## tetragonal MgPtGa3 (I4mm, no. 107)
r2SCAN+SOC results
enthalpy of formation: -0.42 eV/atom

## orthorhombic Zn4SSeTe2 (Pmm2, no. 25)
GGA-PBEsol results
lowest Γ-point phonon frequency excluding acoustic modes (imaginary reported as negative): -105.3 cm-1

## hexagonal SrAgAuAl3 (P63/mmc, no. 194)
WC results
D(E) averaged from about 0.4 eV below to about 0.4 eV above EF: 0.315 states/eV per atom

## trigonal Nb2TiSiC4 (P3m1, no. 156), under +1.5% shear between [1-100] and [0001]
GGA-PBEsol results
D(E) averaged from about 0.2 eV below to about 0.2 eV above EF: 0.417 states/eV per atom
E_strain: 0.501 meV atom⁻¹
shearing stress: 0.907 GPa

## tetragonal VRhCoZn (I-4m2, no. 119), under 20 GPa
r²SCAN results
cell parameter a: 3.786 Å
unit-cell parameter c: 6.415 Å
density: 10.05 g/cm3
mean nearest-neighbour (NN) spacing: 2.481 Å
average nearest-neighbor distance at the 12-coordinate V site: 2.546 Å

## rhombohedral Ga2Al5P4Sb3 (R3m, no. 160), (11-20) in-plane biaxial strain of +4.5%
GGA-PBEsol results
E_strain: 39.65 meV atom⁻¹
avg. in-plane stress (+ = tension): 5.645 GPa

## tetragonal Sr3PbS4 (P4/mmm, no. 123)
DD-RSH-CAM results
calculated minimum vertical band gap: 2.275 eV

## Zr2SnPtSe4Te4 (Cm)
rev-vdW-DF2 results
D(E) averaged from about 0.4 eV below to about 0.4 eV above EF: 0.229 states/eV per atom